First-principles data

With DFT (r2SCAN), we obtain for a Zn atom (bonded to 5 O; 2.72 Å from the defect) at interstitial H (charge -1; as a hydroxyl; nearest metals Zn at 2.5 Å, In at 2.5 Å, In at 2.7 Å, Zn at 2.7 Å and Zn at 2.8 Å) in a-InGaZnO₄ model prepared by cooling at 270 K/ps (remark: such values missed their lab check; a learned potential made the glass; the structure isn't a minimum in HSE06; it may ionize in a larger cell; metals trap two of the electrons, and in HSE06 such forms are almost never as stable as charge +1; includes a lasting rearrangement of the glass) a quadrupole coupling C_Q of ⁶⁷Zn of -10.8 MHz and a field-gradient asymmetry η of 0.71.

Calculations on iodoethane adsorbed on amorphous SiO2 with 4.1 OH per nm² (1.45 nm² cell, gas at 10 Pa) with transition-state theory on r²SCAN+rVV10 (remark: not checked against measurements; one patch of a glass that a learned potential made; the slab has a lower form) yield a log10 of the equilibrium fractional coverage by the intact molecule, ignoring reactions (250 °C) of -5.8.